{"compound": "bare monoclinic HfO2(-111) substrate", "system": "ordered monolayer of the thiol C18H38S (R-SH → RS* + H*, R = octadecyl, H* on a surface anion)", "method": "optB88-vdW on rev-vdW-DF2 geometries", "remark": "this kind of calculation missed its lab check; at one density or more, protons moved, so the layer isn't quite the equation's product", "grafting density σ with the lower energy per molecule (tested at 2.29 and 4.58) [molecules/nm²]": 2.29}
{"compound": "bare Co(0001)", "system": "ordered monolayer of the amine C8H19N (R-NH2 → RNH2*, R = octyl)", "method": "rev-vdW-DF2", "remark": "this kind of calculation missed its lab check", "molecular areal density of lowest energy per molecule (candidates 3.81, 4.76 and 5.44) [molecules/nm²]": 3.81}
{"compound": "(0001) face of bare ruthenium", "system": "ordered monolayer of the phosphonic acid C4H11O3P (R-PO(OH)2 → RPO3* + H2, R = butyl)", "method": "r2SCAN+rVV10 on rev-vdW-DF2 geometries", "remark": "this kind of calculation missed its lab check", "molecular areal density of lowest energy per molecule (candidates 3.17, 3.97 and 4.54) [molecules/nm²]": 3.97}
{"compound": "TiO2(101) (anatase, clean surface)", "system": "ordered monolayer of the thiol C12H26S (R-SH → RS* + H*, R = dodecyl, H* on a surface anion)", "method": "r2SCAN+rVV10 on rev-vdW-DF2 geometries", "remark": "this kind of calculation missed its lab check; at one density or more, protons moved, so the layer isn't quite the equation's product", "molecular areal density of lowest energy per molecule (candidates 2.58, 3.45 and 5.17) [molecules/nm²]": 2.58}
{"compound": "(111) face of bare copper", "system": "ordered monolayer of the phosphonic acid C12H27O3P (R-PO(OH)2 → RPO3* + H2, R = dodecyl)", "method": "r2SCAN+rVV10 on rev-vdW-DF2 geometries", "remark": "this kind of calculation missed its lab check; at one density or more, includes a rearrangement of the surface; at one density or more, without spin, though the layer may be magnetic", "molecular areal density of lowest energy per molecule (candidates 3.64, 4.55 and 5.21) [molecules/nm²]": 4.55}
{"compound": "bare monoclinic WO3(001)", "system": "ordered monolayer of the amine C4H11N (R-NH2 → RNH2*, R = butyl)", "method": "optB88-vdW on rev-vdW-DF2 geometries", "remark": "this kind of calculation missed its lab check", "grafting density σ with the lower energy per molecule (tested at 1.84 and 3.69) [molecules/nm²]": 3.69}
{"compound": "(110) face of bare molybdenum", "system": "ordered monolayer of the alkyne C14H26 (R-C≡CH → RCC* + ½ H2, R = dodecyl)", "method": "rev-vdW-DF2", "remark": "this kind of calculation missed its lab check", "molecular areal density of lowest energy per molecule (candidates 3.58, 4.09 and 4.77) [molecules/nm²]": 3.58}
{"compound": "(110) face of bare tungsten", "system": "ordered monolayer of the phosphonic acid C12H27O3P (R-PO(OH)2 → RPO3* + H2, R = dodecyl)", "method": "rev-vdW-DF2", "remark": "this kind of calculation missed its lab check", "molecular areal density of lowest energy per molecule (candidates 3.54, 4.04 and 4.72) [molecules/nm²]": 4.72}
{"compound": "α-cristobalite SiO2(101) with 4.9 single silanols per nm²", "system": "ordered monolayer of the silanetriol C11H26O3Si (O-H* + R-Si(OH)3 → O-Si(OH)2R* + H2O, R = undecyl)", "method": "rev-vdW-DF2", "remark": "this kind of calculation missed its lab check; the silanes aren't cross-linked", "grafting density σ with the lower energy per molecule (tested at 2.45 and 4.9) [molecules/nm²]": 2.45}
{"compound": "clean TiN(100) surface", "system": "ordered monolayer of the phosphonic acid C6H7O3P (R-PO(OH)2 → RPO3* + H2, R = phenyl)", "method": "optB88-vdW on rev-vdW-DF2 geometries", "remark": "this kind of calculation missed its lab check", "molecular areal density of lowest energy per molecule (candidates 3.2, 3.74 and 4.48) [molecules/nm²]": 3.20}
{"compound": "bare Ag(111)", "system": "ordered monolayer of the thiol C8H18S (R-SH → RS* + ½ H2, R = octyl)", "method": "rev-vdW-DF2", "remark": "this kind of calculation missed its lab check; without the metal adatoms that real thiolates bind", "molecular areal density of lowest energy per molecule (candidates 3.97, 4.63 and 5.56) [molecules/nm²]": 4.63}
{"compound": "clean Cu2O(111) surface", "system": "ordered monolayer of the thiol C12H23F3S (R-SH → RS* + H*, R = 12,12,12-trifluorododecyl, H* on a surface anion)", "method": "rev-vdW-DF2", "remark": "this kind of calculation missed its lab check; a non-stoichiometric surface may be more stable; at one density or more, includes a rearrangement of the surface", "grafting density σ with the lower energy per molecule (tested at 2.15 and 3.23) [molecules/nm²]": 2.15}
{"compound": "bare monoclinic ZrO2(-111) substrate", "system": "ordered monolayer of the thiol C4H10S (R-SH → RS* + H*, R = butyl, H* on a surface anion)", "method": "optB88-vdW on rev-vdW-DF2 geometries", "remark": "this kind of calculation missed its lab check; at one density or more, protons moved, so the layer isn't quite the equation's product", "grafting density σ with the lower energy per molecule (tested at 2.25 and 4.51) [molecules/nm²]": 2.25}
{"compound": "bare Ta(110)", "system": "ordered monolayer of the phosphonic acid C18H39O3P (R-PO(OH)2 → RPO3H* + ½ H2, R = octadecyl)", "method": "rev-vdW-DF2", "remark": "this kind of calculation missed its lab check", "molecular areal density of lowest energy per molecule (candidates 3.72, 4.35 and 5.21) [molecules/nm²]": 3.72}
{"compound": "bare Au(111)", "system": "ordered monolayer of the thiol C4H10S (R-SH → RS* + ½ H2, R = butyl)", "method": "optB88-vdW on rev-vdW-DF2 geometries", "remark": "this kind of calculation missed its lab check; without the metal adatoms that real thiolates bind; without the herringbone reconstruction", "molecular areal density of lowest energy per molecule (candidates 3.92, 4.58 and 5.49) [molecules/nm²]": 4.58}
{"compound": "clean GaN(10-10) surface", "system": "ordered monolayer of the thiol C8H18S (R-SH → RS* + H*, R = octyl, H* on a surface anion)", "method": "rev-vdW-DF2", "remark": "this kind of calculation missed its lab check", "molecular areal density of lowest energy per molecule (candidates 2.43, 3.04 and 4.06) [molecules/nm²]": 3.04}
{"compound": "β-Si3N4(0001) with 6.0 OH and 6.0 NH per nm²", "system": "ordered monolayer of the silanetriol C8H20O3Si (O-H* + R-Si(OH)3 → O-Si(OH)2R* + H2O, R = octyl)", "method": "r2SCAN+rVV10 on rev-vdW-DF2 geometries", "remark": "this kind of calculation missed its lab check; the silanes aren't cross-linked", "grafting density σ with the lower energy per molecule (tested at 2 and 4) [molecules/nm²]": 2.00}
{"compound": "bare (0001) surface of α-Al2O3", "system": "ordered monolayer of the amine C12H27N (R-NH2 → RNH2*, R = dodecyl)", "method": "r2SCAN+rVV10 on rev-vdW-DF2 geometries", "remark": "this kind of calculation missed its lab check", "molecular areal density of lowest energy per molecule (candidates 2.56, 3.41 and 5.11) [molecules/nm²]": 2.56}
{"compound": "bare Rh(111)", "system": "ordered monolayer of the phosphonic acid C12H27O3P (R-PO(OH)2 → RPO3H* + ½ H2, R = dodecyl)", "method": "r2SCAN+rVV10 on rev-vdW-DF2 geometries", "remark": "this kind of calculation missed its lab check", "molecular areal density of lowest energy per molecule (candidates 3.22, 4.02 and 4.6) [molecules/nm²]": 4.02}